Relaxed structures from a DFT study of interstitial C near the interface of SiO2 on 4H-SiC(1-100)

They can include metastable forms and reference structures, such as a clean host or a free molecule. Learned potentials proposed many of the starting structures, and made any amorphous part.

A periodic cell (C81H4O69Si112), relaxed in r2SCAN:
266
Lattice="12.3112 0 0 0 10.0772 0 -0.1149 0.7693 25.09" pbc="T T T"
Si 4.492 5.282 0.19
C 7.765 7.064 0.24
C 1.498 7.17 0.244
C 4.62 7.183 0.168
H 3.048 10.021 0.18
Si 7.634 5.167 0.268
Si 1.454 5.278 0.334
Si 10.741 5.139 0.372
C 10.743 7.031 0.378
Si 3.03 2.78 1.127
C 6.051 4.559 1.075
Si 3.064 7.755 1.135
Si 6.166 7.753 1.083
Si 12.296 2.646 1.172
Si 6.091 2.671 1.158
Si 9.186 2.686 1.249
C 9.167 4.529 1.179
C 12.284 4.532 1.204
C 3.015 4.668 1.206
Si 9.221 7.758 1.214
Si 12.287 7.753 1.188
C 3.049 9.622 1.205
C 6.174 9.624 1.189
C 12.243 9.631 1.203
C 9.203 9.651 1.197
Si 1.506 0.189 2.05
Si 4.597 0.192 2.034
C 1.531 2.082 2.038
C 4.546 2.09 2.021
Si 7.67 0.179 2.106
Si 10.733 0.18 2.109
C 7.635 2.076 2.088
C 10.747 2.072 2.086
Si 6.104 5.203 2.892
Si 9.186 5.206 2.948
C 3.058 7.132 2.927
C 6.15 7.101 2.875
Si 3.041 5.244 2.965
Si 12.278 5.197 2.971
C 9.212 7.103 2.963
C 12.288 7.097 2.951
Si 1.516 2.702 3.825
Si 4.569 2.703 3.811
Si 7.654 2.699 3.845
Si 10.745 2.698 3.849
C 4.581 4.592 3.823
C 7.643 4.586 3.819
C 10.73 4.585 3.844
Si 1.517 7.743 3.831
Si 4.606 7.745 3.796
Si 7.667 7.727 3.826
Si 10.753 7.728 3.848
C 1.505 9.63 3.829
C 4.598 9.633 3.816
C 1.509 4.591 3.858
C 7.673 9.616 3.86
C 10.742 9.616 3.865
Si 3.052 0.179 4.708
Si 6.127 0.181 4.718
Si 9.208 0.176 4.745
Si 12.286 0.18 4.731
C 3.045 2.074 4.712
C 6.113 2.074 4.703
C 9.203 2.073 4.73
C 12.286 2.076 4.72
Si 1.507 5.222 5.629
Si 4.59 5.221 5.595
Si 7.66 5.22 5.599
Si 10.74 5.22 5.616
C 1.516 7.117 5.615
C 4.601 7.118 5.583
C 7.672 7.112 5.602
C 10.751 7.111 5.621
Si 3.045 2.701 6.481
Si 6.126 2.7 6.47
Si 9.211 2.702 6.503
Si 12.28 2.703 6.494
C 3.055 4.591 6.505
C 6.122 4.587 6.477
C 9.205 4.591 6.496
C 12.272 4.592 6.512
Si -0.026 7.739 6.511
Si 3.062 7.738 6.49
Si 6.137 7.741 6.482
Si 9.211 7.739 6.5
C -0.026 9.627 6.505
C 3.051 9.627 6.487
C 6.134 9.628 6.489
C 9.216 9.627 6.513
C 4.591 2.074 7.338
C 1.5 2.076 7.367
C 7.666 2.076 7.364
C 10.753 2.085 7.405
Si 1.511 10.259 7.381
Si 4.593 10.256 7.362
Si 7.674 10.26 7.38
Si 10.754 10.263 7.402
Si 6.127 5.222 8.244
Si 3.06 5.22 8.288
Si 9.211 5.225 8.274
Si 12.267 5.223 8.292
C -0.031 7.116 8.296
C 3.068 7.115 8.277
C 6.149 7.114 8.252
C 9.216 7.118 8.276
Si 1.493 2.696 9.135
Si 4.598 2.703 9.09
Si 7.667 2.706 9.132
C 7.66 4.593 9.11
Si 4.628 7.73 9.148
C 4.602 9.614 9.129
Si 10.756 2.712 9.194
C 1.498 4.586 9.154
C 4.614 4.591 9.175
C 10.731 4.603 9.219
Si 1.521 7.742 9.16
Si 7.68 7.746 9.158
Si 10.737 7.747 9.189
C 1.509 9.628 9.159
C 7.683 9.631 9.151
C 10.76 9.636 9.179
C 3.058 2.046 9.922
C 6.114 2.069 9.971
C 9.2 2.079 10.031
Si 3.067 10.226 10.013
Si 6.133 10.262 10.004
Si 9.22 10.273 10.05
C -0.009 2.095 10.112
Si -0.017 10.269 10.083
Si 1.498 5.234 10.916
Si 7.654 5.234 10.857
C 1.529 7.125 10.937
C 4.673 7.113 10.934
C 7.688 7.132 10.942
Si 4.658 5.219 10.987
Si 10.727 5.257 11.024
C 10.721 7.15 10.997
Si 3.045 2.7 11.619
Si 6.074 2.676 11.725
C 3.046 4.588 11.749
Si 9.216 2.687 11.804
C 9.13 4.563 11.788
Si 3.12 7.699 11.779
Si -0.021 7.763 11.812
Si 6.182 7.8 11.837
C 3.082 9.569 11.796
C 6.144 9.674 11.772
C 9.225 9.693 11.836
Si -0.006 2.753 11.927
C -0.027 4.646 11.912
C 6.214 4.55 11.87
Si 9.185 7.816 11.875
C -0.012 9.625 11.874
C 4.523 2.088 12.601
C 7.611 2.116 12.643
C 1.619 2.051 12.652
C 10.744 2.086 12.718
Si 1.573 10.224 12.679
Si 4.597 10.275 12.661
Si 7.656 10.327 12.68
Si 10.769 10.29 12.776
O 8.702 4.942 13.161
O 3.3 6.931 13.235
O -0.061 7.097 13.313
Si 7.159 4.449 13.538
Si 3.009 5.339 13.453
O 6.394 7.487 13.465
O 8.989 7.556 13.505
Si 0.107 5.495 13.586
H 10.678 2.47 13.746
O 7.311 2.834 13.898
O 2.129 2.519 13.956
Si 3.773 2.776 14.134
H 4.627 9.818 14.066
O 1.581 5.251 14.191
O 1.717 9.712 14.206
O 7.622 9.713 14.193
O 4.021 4.404 14.327
Si 7.672 8.082 14.332
O 10.828 9.801 14.336
O 11.402 5.005 14.729
O 6.66 5.126 14.886
O 4.203 2.094 15.508
O 2.809 7.763 15.736
Si 1.764 9.008 15.652
O 7.681 7.797 15.923
Si 11.211 9.423 15.864
O 0.245 8.513 15.956
Si 11.33 4.703 16.312
Si 6.107 5.185 16.401
O 10.973 3.137 16.504
O 5.08 6.442 16.47
O 9.975 8.729 16.602
O 11.575 0.663 16.703
O 2.273 10.135 16.713
Si 3.986 7.555 16.845
Si 4.185 2.872 16.93
O 10.108 5.568 16.89
O 5.481 3.81 16.979
O 2.952 3.912 17.082
O 0.434 4.974 17.096
O 4.606 9.06 17.128
Si 8.532 8.364 17.219
O 7.404 5.303 17.312
Si 11.71 2.049 17.447
O 0.937 2.477 17.687
Si 3.55 10.188 17.719
Si 1.521 3.984 17.812
Si 8.854 5.57 17.91
O 7.775 9.643 17.915
O 4.135 1.609 17.952
O 3.225 7.125 18.216
O 8.736 7.16 18.32
O 11.063 2.046 18.915
O 9.117 4.331 18.942
O 3.08 9.632 19.169
O 1.778 4.393 19.353
Si 8.002 10.258 19.428
Si 3.262 8.059 19.544
O 7.922 1.848 19.605
O 9.555 9.803 19.627
Si 8.642 3.277 20.111
O 4.751 7.883 20.135
O 2.017 7.623 20.449
O 11.623 8.162 20.391
O 6.929 9.478 20.416
Si 11.286 2.145 20.515
Si 10.619 9.397 20.77
Si 1.174 4.363 20.853
O 9.898 2.803 21.024
O 0.2 3.079 20.979
O 7.022 6.852 20.966
Si 6.084 8.181 20.987
O 7.827 4.312 21.082
O 0.333 5.744 21.059
Si 0.558 7.351 21.082
O 11.512 10.72 21.081
Si 7.866 5.761 21.826
O 2.39 4.179 21.939
O 9.611 9.052 21.981
O 9.282 6.491 22.236
O 5.52 8.296 22.503
O 0.611 7.89 22.591
Si 9.36 7.91 23.064
O 2.951 8.93 23.111
O 6.124 4.662 23.409
Si 2.659 4.534 23.495
C 7.11 5.365 23.494
Si 4.495 8.879 23.603
Si 1.419 8.778 23.652
O 0.785 10.296 23.698
O 4.994 10.439 23.737
O 3.894 5.581 23.76
O 7.662 0.857 23.881
O 10.504 0.875 23.908
O 1.325 5.355 23.943
O 7.97 8.162 23.905
H 10.649 5.491 24.049
O 10.632 8.125 24.049
Si 11.996 1.032 24.576
Si 6.183 1.055 24.581
Si 9.078 1.2 24.619
O 2.876 3.287 24.561
O 5.955 2.642 24.81
O -0.085 2.652 24.78
O 9.064 2.826 24.828

A periodic cell (C81H4O69Si112, charge +1, net moment 1 μB), relaxed in r2SCAN:
266
Lattice="12.3112 0 0 0 10.0772 0 -0.1149 0.7693 25.09" pbc="T T T"
Si 7.625 5.17 0.172
Si 4.524 5.263 0.175
C 7.76 7.081 0.195
C 1.496 7.161 0.236
C 4.595 7.172 0.156
H 3.002 10.024 0.22
Si 10.772 5.14 0.334
Si 1.491 5.278 0.32
C 10.755 7.034 0.368
Si 6.151 7.753 1.045
Si 3.033 2.779 1.131
C 9.163 4.539 1.099
C 6.08 4.584 1.05
Si 3.05 7.752 1.145
C 6.146 9.648 1.118
C 9.208 9.642 1.089
Si 0.024 2.658 1.173
Si 6.089 2.712 1.151
Si 9.194 2.699 1.204
C 0.001 4.534 1.179
C 3.042 4.666 1.192
Si 9.226 7.735 1.187
Si 12.3 7.751 1.184
C 3.038 9.619 1.236
C 12.286 9.634 1.199
Si 7.669 0.2 2.023
C 4.558 2.097 2.012
C 7.64 2.088 2.029
C 10.754 2.077 2.04
Si 1.517 0.189 2.092
Si 4.574 0.199 2.057
Si 10.759 0.185 2.074
C 1.547 2.083 2.057
C 6.148 7.12 2.844
Si 6.114 5.22 2.878
Si 9.189 5.208 2.904
C 3.056 7.131 2.925
C 9.213 7.109 2.935
C 12.295 7.1 2.941
Si 3.05 5.245 2.957
Si 12.293 5.2 2.954
Si 1.524 2.708 3.834
Si 4.577 2.711 3.811
Si 7.658 2.706 3.815
Si 10.749 2.702 3.824
C 1.517 4.595 3.847
C 4.593 4.6 3.806
C 7.652 4.593 3.785
C 10.732 4.589 3.805
Si 1.518 7.742 3.838
Si 4.605 7.746 3.791
Si 7.668 7.737 3.798
Si 10.755 7.728 3.831
C 1.507 9.63 3.848
C 4.603 9.635 3.814
C 7.677 9.628 3.789
C 10.739 9.619 3.825
Si 3.054 0.184 4.72
Si 6.139 0.187 4.699
Si 9.206 0.182 4.712
Si 12.282 0.184 4.728
C 3.054 2.079 4.709
C 6.124 2.08 4.681
C 9.205 2.079 4.697
C 12.283 2.08 4.705
Si 1.51 5.225 5.625
Si 4.593 5.226 5.59
Si 7.664 5.227 5.58
Si 10.74 5.224 5.595
C 1.515 7.118 5.613
C 4.602 7.122 5.571
C 7.671 7.121 5.573
C 10.75 7.116 5.599
Si 3.048 2.706 6.483
Si 6.132 2.704 6.46
Si 9.212 2.706 6.486
Si 12.276 2.707 6.487
C 3.057 4.595 6.497
C 6.127 4.592 6.459
C 9.207 4.595 6.473
C 12.27 4.596 6.495
Si -0.029 7.741 6.506
Si 3.062 7.74 6.49
Si 6.139 7.745 6.471
Si 9.21 7.744 6.484
C 3.053 9.629 6.486
C 6.142 9.633 6.467
C 9.214 9.633 6.482
C 12.278 9.63 6.495
C 4.596 2.078 7.327
C 7.67 2.08 7.348
C 1.498 2.08 7.357
C 10.749 2.088 7.391
Si 1.507 10.262 7.38
Si 4.598 10.26 7.357
Si 7.677 10.264 7.368
Si 10.749 10.267 7.394
Si 6.126 5.225 8.236
C 6.148 7.118 8.238
Si 3.057 5.223 8.288
Si 9.21 5.229 8.262
Si 12.263 5.226 8.286
C -0.036 7.119 8.286
C 3.065 7.117 8.271
C 9.213 7.123 8.259
Si 1.489 2.699 9.133
Si 4.598 2.705 9.086
Si 7.667 2.709 9.125
C 7.659 4.596 9.095
Si 4.626 7.732 9.145
C 4.602 9.617 9.12
C 7.684 9.635 9.139
Si 10.752 2.715 9.189
C 1.491 4.589 9.15
C 4.612 4.594 9.167
C 10.728 4.606 9.208
Si 1.516 7.743 9.158
Si 7.678 7.75 9.151
Si 10.732 7.75 9.184
C 1.503 9.63 9.155
C 10.756 9.639 9.171
C 3.056 2.049 9.915
C 6.114 2.071 9.961
C 9.198 2.081 10.022
Si 3.064 10.228 10.011
Si 6.133 10.265 9.997
Si 9.218 10.275 10.049
C -0.014 2.099 10.109
Si -0.022 10.272 10.087
Si 7.649 5.236 10.847
Si 1.486 5.236 10.923
C 1.521 7.127 10.933
C 4.666 7.114 10.93
C 7.683 7.135 10.933
Si 4.651 5.221 10.986
Si 10.72 5.259 11.022
C 10.713 7.152 10.992
Si 3.039 2.7 11.618
Si 6.07 2.678 11.718
C 3.036 4.589 11.748
Si 9.212 2.688 11.799
C 9.123 4.564 11.777
Si 3.113 7.699 11.78
Si -0.028 7.766 11.812
Si 6.176 7.803 11.831
C 3.077 9.57 11.794
C 6.141 9.676 11.762
C 9.222 9.695 11.837
Si -0.013 2.756 11.934
C 6.209 4.551 11.858
C -0.043 4.651 11.929
Si 9.177 7.818 11.877
C -0.018 9.628 11.882
C 4.518 2.09 12.595
C 7.606 2.118 12.634
C 1.614 2.047 12.655
C 10.736 2.089 12.719
Si 1.571 10.219 12.694
Si 4.595 10.277 12.656
Si 7.651 10.33 12.676
Si 10.763 10.293 12.793
O 8.699 4.947 13.148
O 3.282 6.93 13.237
O 12.241 7.109 13.314
Si 7.156 4.451 13.527
Si 2.991 5.337 13.458
O 6.383 7.492 13.459
O 8.974 7.562 13.508
Si 0.081 5.511 13.617
H 10.665 2.48 13.745
O 7.309 2.837 13.888
O 2.125 2.52 13.955
Si 3.769 2.775 14.132
H 4.63 9.816 14.06
O 1.562 5.247 14.198
O 1.729 9.698 14.221
O 7.61 9.72 14.19
O 4.007 4.404 14.33
Si 7.654 8.09 14.334
O 10.821 9.825 14.364
O 11.376 5.097 14.799
O 6.646 5.128 14.867
O 4.205 2.081 15.499
Si 1.758 8.999 15.676
O 2.786 7.737 15.785
O 7.645 7.814 15.929
Si 11.183 9.42 15.895
O 0.23 8.528 15.975
Si 11.331 4.706 16.367
Si 6.111 5.169 16.388
O 11 3.123 16.468
O 5.084 6.423 16.468
O 9.946 8.693 16.609
O 2.278 10.113 16.748
O 11.507 0.636 16.793
Si 4.197 2.849 16.926
Si 3.997 7.535 16.86
O 5.487 3.795 16.971
O 2.953 3.871 17.093
O 0.449 4.95 17.13
O 10.131 5.498 17.089
O 4.623 9.041 17.118
Si 8.493 8.369 17.232
O 7.427 5.272 17.274
Si 11.686 2.052 17.467
O 0.924 2.441 17.718
Si 3.578 10.166 17.727
Si 1.527 3.943 17.829
O 4.166 1.587 17.949
O 7.755 9.664 17.942
Si 8.804 5.566 18.009
O 3.305 7.105 18.27
O 8.657 7.171 18.351
O 11.016 2.153 18.932
O 8.916 4.405 19.161
O 3.159 9.614 19.198
O 1.796 4.351 19.372
Si 8.003 10.243 19.465
Si 3.299 8.043 19.591
O 9.569 9.82 19.609
O 7.88 1.824 19.769
Si 8.566 3.281 20.299
O 4.74 7.839 20.298
O 11.637 8.145 20.318
Si 11.272 2.166 20.529
O 2.015 7.626 20.453
O 7 9.366 20.46
Si 10.653 9.385 20.718
Si 1.193 4.341 20.866
O 0.195 3.077 21.023
O 11.525 10.719 21.038
O 9.894 2.8 21.107
O 0.36 5.729 21.073
Si 0.552 7.34 21.054
Si 6.093 8.15 21.105
O 6.889 6.741 21.298
O 7.769 4.211 21.421
O 2.429 4.143 21.94
O 9.662 8.996 21.937
Si 7.771 5.672 22.156
O 9.211 6.447 22.376
O 0.51 7.914 22.562
O 5.591 8.582 22.595
O 2.919 8.676 23.007
Si 9.367 7.917 23.064
C 7.1 1 23.189
O 8.309 0.98 23.168
Si 2.742 4.502 23.483
Si 1.411 8.708 23.619
Si 4.389 8.877 23.62
O 7.285 5.463 23.706
O 0.976 10.296 23.713
O 4.098 5.412 23.751
O 10.751 0.898 23.862
O 1.462 5.42 23.907
O 7.998 8.339 23.914
O 4.528 10.512 23.866
H 10.73 5.5 24.012
O 10.634 8.157 24.051
Si -0.103 1.05 24.586
Si 5.782 1.141 24.573
Si 9.37 1.216 24.58
O 2.874 3.259 24.57
O 5.871 2.751 24.731
O 0.04 2.674 24.78
O 9.082 2.792 24.776

A periodic cell (C81H4O69Si112, charge +2), relaxed in r2SCAN:
266
Lattice="12.3112 0 0 0 10.0772 0 -0.1149 0.7693 25.09" pbc="T T T"
Si 7.628 5.171 0.165
Si 4.523 5.262 0.17
C 7.764 7.083 0.192
C 1.498 7.161 0.233
C 4.596 7.172 0.152
H 2.992 10.025 0.22
Si 10.775 5.14 0.327
Si 1.493 5.278 0.317
C 10.757 7.034 0.364
C 6.082 4.586 1.047
Si 6.151 7.745 1.043
Si 3.032 2.782 1.126
C 9.165 4.541 1.095
Si 3.05 7.75 1.143
C 6.152 9.643 1.109
C 9.212 9.638 1.096
Si 0.027 2.66 1.168
Si 6.091 2.718 1.15
Si 9.195 2.704 1.204
C 0.002 4.535 1.176
C 3.043 4.667 1.191
Si 9.23 7.73 1.19
Si 12.303 7.749 1.181
C 3.038 9.618 1.235
C 12.289 9.634 1.195
Si 7.672 0.204 2.025
C 4.56 2.098 2.009
C 7.641 2.089 2.025
C 10.756 2.077 2.037
Si 1.517 0.191 2.092
Si 4.564 0.206 2.058
Si 10.769 0.187 2.079
C 1.549 2.083 2.054
C 6.149 7.121 2.842
Si 6.115 5.221 2.876
Si 9.191 5.209 2.902
C -0.014 7.101 2.939
C 3.057 7.132 2.923
C 9.214 7.108 2.935
Si 3.051 5.246 2.954
Si 12.294 5.201 2.95
Si 1.525 2.71 3.832
Si 4.579 2.715 3.811
Si 7.66 2.708 3.814
Si 10.751 2.704 3.822
C 1.518 4.596 3.845
C 4.594 4.601 3.805
C 7.653 4.594 3.784
C 10.734 4.59 3.803
Si 1.52 7.742 3.836
Si 4.605 7.745 3.788
Si 7.669 7.738 3.797
Si 10.758 7.727 3.83
C 1.509 9.63 3.848
C 4.609 9.635 3.811
C 7.677 9.629 3.788
C 10.742 9.619 3.826
Si 3.054 0.187 4.718
Si 6.142 0.19 4.698
Si 9.207 0.184 4.71
Si 12.284 0.185 4.728
C 3.056 2.08 4.707
C 6.126 2.082 4.68
C 9.206 2.08 4.694
C 12.284 2.081 4.703
Si 1.511 5.227 5.623
Si 4.594 5.228 5.588
Si 7.665 5.229 5.578
Si 10.741 5.225 5.592
C 1.517 7.119 5.612
C 4.603 7.124 5.57
C 7.671 7.123 5.572
C 10.751 7.117 5.599
Si 3.05 2.708 6.481
Si 6.133 2.707 6.459
Si 9.213 2.708 6.483
Si 12.278 2.708 6.484
C 3.058 4.597 6.496
C 6.128 4.594 6.459
C 9.208 4.597 6.472
C 12.27 4.596 6.494
Si -0.028 7.742 6.504
Si 3.064 7.741 6.488
Si 6.14 7.748 6.469
Si 9.211 7.746 6.481
C 3.057 9.63 6.485
C 6.143 9.635 6.467
C 9.215 9.634 6.481
C 12.28 9.63 6.495
C 4.598 2.081 7.328
C 7.671 2.083 7.347
C 1.5 2.081 7.356
C 10.751 2.089 7.389
Si 1.509 10.264 7.378
Si 4.601 10.263 7.356
Si 7.679 10.267 7.366
Si 10.75 10.267 7.392
Si 6.126 5.229 8.233
C 6.149 7.121 8.238
Si 3.058 5.226 8.286
Si 9.211 5.232 8.258
Si 12.266 5.228 8.282
C -0.035 7.12 8.286
C 3.066 7.119 8.271
C 9.214 7.125 8.257
Si 1.491 2.7 9.13
Si 4.597 2.71 9.084
Si 7.668 2.713 9.12
C 7.66 4.599 9.097
Si 4.627 7.736 9.145
Si 7.68 7.753 9.148
C 4.605 9.62 9.121
C 7.687 9.639 9.139
Si 10.758 2.715 9.181
C 1.491 4.589 9.151
C 4.613 4.598 9.168
C 10.727 4.605 9.209
Si 1.517 7.745 9.157
Si 10.732 7.749 9.182
C 1.506 9.631 9.155
C 10.758 9.639 9.171
C 3.056 2.051 9.918
C 6.117 2.075 9.961
C 9.2 2.083 10.021
Si 3.065 10.231 10.013
Si 6.136 10.269 9.998
Si 9.223 10.273 10.049
C -0.013 2.098 10.109
Si -0.02 10.271 10.087
Si 7.646 5.245 10.843
Si 1.486 5.239 10.921
C 1.521 7.128 10.934
C 4.668 7.12 10.931
C 7.683 7.14 10.932
Si 4.646 5.228 10.985
Si 10.728 5.258 11.016
C 10.712 7.148 10.99
Si 3.038 2.706 11.618
Si 6.063 2.687 11.71
Si 9.226 2.684 11.786
C 3.035 4.593 11.75
C 9.112 4.565 11.789
Si 3.111 7.702 11.783
Si -0.028 7.763 11.815
Si 6.177 7.806 11.834
C 3.08 9.574 11.795
C 6.145 9.685 11.765
C 9.227 9.695 11.838
Si -0.011 2.756 11.927
C -0.045 4.648 11.931
C 6.21 4.556 11.862
Si 9.179 7.817 11.878
C -0.017 9.626 11.883
C 4.519 2.096 12.598
C 7.602 2.121 12.648
C 1.616 2.044 12.662
C 10.733 2.083 12.723
Si 1.571 10.214 12.702
Si 4.595 10.281 12.662
Si 7.661 10.324 12.685
Si 10.769 10.286 12.802
O 8.707 4.935 13.153
O 3.283 6.934 13.238
O 12.236 7.106 13.314
Si 7.148 4.468 13.527
Si 2.99 5.343 13.463
O 6.385 7.489 13.458
O 8.973 7.552 13.506
Si 0.077 5.509 13.623
H 10.664 2.481 13.746
O 7.346 2.843 13.874
O 2.123 2.519 13.955
Si 3.766 2.78 14.14
H 4.634 9.822 14.065
O 1.56 5.247 14.197
O 1.732 9.689 14.223
O 7.617 9.713 14.195
O 4.006 4.407 14.329
Si 7.656 8.082 14.341
O 10.825 9.826 14.369
O 11.369 5.086 14.796
O 6.642 5.121 14.873
O 4.208 2.082 15.5
Si 1.759 8.991 15.683
O 2.786 7.728 15.789
O 7.641 7.804 15.932
Si 11.183 9.415 15.904
O 0.23 8.523 15.975
Si 11.33 4.697 16.368
Si 6.11 5.165 16.402
O 10.999 3.113 16.463
O 5.082 6.417 16.475
O 9.941 8.682 16.601
O 2.28 10.109 16.748
O 11.498 0.625 16.809
Si 4.198 2.844 16.933
Si 3.994 7.529 16.869
O 5.491 3.787 16.974
O 2.955 3.867 17.097
O 0.452 4.941 17.121
O 10.133 5.493 17.088
O 4.622 9.034 17.122
Si 8.491 8.363 17.235
O 7.433 5.267 17.275
Si 11.685 2.048 17.47
O 0.925 2.432 17.708
Si 3.578 10.16 17.732
Si 1.526 3.935 17.827
O 7.752 9.659 17.939
O 4.17 1.579 17.951
Si 8.808 5.562 18.011
O 3.303 7.1 18.278
O 8.658 7.167 18.354
O 11.02 2.165 18.936
O 8.921 4.404 19.163
O 3.155 9.612 19.202
O 1.785 4.34 19.371
Si 7.999 10.246 19.458
Si 3.29 8.042 19.597
O 9.564 9.823 19.607
O 7.873 1.825 19.768
Si 8.565 3.28 20.298
O 4.729 7.841 20.312
O 11.621 8.138 20.325
Si 11.27 2.166 20.533
O 2.003 7.628 20.455
O 6.996 9.375 20.462
Si 10.646 9.387 20.717
Si 1.187 4.337 20.867
O 0.188 3.076 21.039
O 11.524 10.716 21.037
O 9.884 2.787 21.114
O 0.355 5.724 21.075
Si 0.541 7.335 21.054
Si 6.089 8.157 21.103
O 6.883 6.75 21.304
O 7.768 4.214 21.42
O 2.429 4.141 21.936
O 9.649 9.016 21.943
Si 7.768 5.676 22.151
O 9.206 6.456 22.378
O 0.5 7.908 22.565
O 5.599 8.61 22.596
O 2.917 8.659 22.999
Si 9.362 7.926 23.061
C 7.093 0.981 23.194
O 8.272 0.973 23.171
Si 2.743 4.501 23.476
Si 1.41 8.7 23.613
Si 4.383 8.871 23.612
O 4.099 5.41 23.749
O 7.285 5.462 23.704
O 0.984 10.292 23.709
O 10.756 0.896 23.854
O 1.464 5.418 23.906
O 7.995 8.355 23.92
O 4.496 10.515 23.861
H 10.732 5.499 24.005
O 10.627 8.165 24.052
Si -0.09 1.049 24.579
Si 5.726 1.147 24.586
Si 9.405 1.22 24.613
O 2.878 3.258 24.568
O 5.866 2.748 24.725
O 0.041 2.673 24.776
O 9.082 2.788 24.772
